Simulation summary

* α-cristobalite SiO2(101) with a single-silanol density of 4.9 nm⁻², band of the O-H stretch of weakly hydrogen-bonded OH bonded to Si (one mode per cell) at the reacting site after the step O-H* + SiMe2(NMe2)2 → O-SiMe(NMe2)2* + CH4, 1.6 nm² supercell: rev-vdW-DF2 (remark: the product may have lower forms) mean length of the stretching bonds 0.978 Å
* clean Si(001)-(2×1) surface, band of the symmetric Si-H stretch of SiH2 bonded to two Ge (one mode per cell) at the reacting site after the step SiH2(g) → SiH2* (at the two atoms of one dimer (bare Ge and bare Ge)), 2.4 nm² supercell: r2SCAN+rVV10 (remark: the product may have lower forms) mean length of the stretching bonds 1.481 Å, Cartesian force constant between the bond's two atoms (along the bond) 17.2 eV/Å²
* hydroxylated α-Al2O3(0001), with 15.3 bridging OH per nm², band of the O-H stretch of hydrogen-bonded OH bonded to two Al (the 2nd highest in wavenumber of 4 such; 3 modes per cell) at the reacting site before the step O-H* + O-MoF5* → (O)2MoF4* + HF (earlier: MoF6 binds at O-H and loses F as HF), 1.4 nm² cell: rev-vdW-DF2 mean length of the stretching bonds 0.973 Å
* hydroxylated monoclinic HfO2(001), with 7.6 bridging OH per nm², band of the O-H stretch of hydrogen-bonded OH bonded to two Hf (the higher in wavenumber of 2 such; one mode per cell) at the reacting site after the step O-H* + SiMe3(NMe2) → O-SiMe3* + HNMe2, 1.1 nm² cell: rev-vdW-DF2 (remark: the product may have lower forms) mean length of the stretching bonds 1.000 Å
* amorphous Si3N4 slab bearing 4.3 NH2 and 4.3 NH per square nanometer of surface, band of the N-H stretch of NH bonded to two Si (2 modes per cell), 1.2 nm² supercell: DFT-PBEsol (remark: one small patch, and a learned potential made the glass) mean length of the stretching bonds 1.021 Å